First-principles data

When orthorhombic Sc6MgRu5 (space group Immm, orthorhombic) is calculated with r2SCAN, the density of states at the Fermi level is 0.57 per eV per atom. When monoclinic Cu2HgSiTe2S2 (space group C2, monoclinic) is calculated with HSE06, the theoretical Eg^dir is 1.01 eV, the theoretical band-gap energy (incl. SOC) is 0.95 eV and the theoretical direct gap Eg,dir with spin-orbit coupling included is 0.95 eV. We ran r2SCAN+rVV10 on La3ZnN (space group P4/mbm) and found that its La 5d orbital occupancy per atom is 2.1, its mean energy of the filled lanthanum 5d states measured from the Fermi level is -1.51 eV, its La 4f orbital occupancy per atom is 0.2, its mean energy of the filled lanthanum 4f states measured from the Fermi level is -1.83 eV, its Zn 3d orbital occupancy per atom is 9.9 and its mean energy of the filled zinc 3d states measured from the Fermi level is -6.77 eV. When K2CoSiO4 (space group Pca21) is calculated with r2SCAN+U, the V/N is 14.5 Å^3/atom. When cubic Co23B6 (space group Fm-3m, cubic) is calculated with r2SCAN, the boron electric field gradient (Vzz) is 0.41 ×10²¹ V/m², the EFG asymmetry parameter η at the B site is 0.00, the size of the B NMR quadrupolar coupling CQ is 0.404 MHz and the highest ν_NQR(B) is 0.202 MHz. When monoclinic Sc6SiTe3Se2 (space group C2/m, monoclinic) is calculated with r2SCAN, the elastic stiffness C46 is 15.6 GPa. We ran r2SCAN on orthorhombic Pd2Se3 (space group Pbcn, orthorhombic) and found that its Pd 4d projected DOS at the Fermi level (states/eV per Pd atom) is 0.41 and its Se 4p projected DOS at the Fermi level (states/eV per Se atom) is 0.47. When orthorhombic Cu3Au2Zn8 (space group Cmmm, orthorhombic) is calculated with r2SCAN, the density of states at the Fermi level is 0.29 per eV per atom.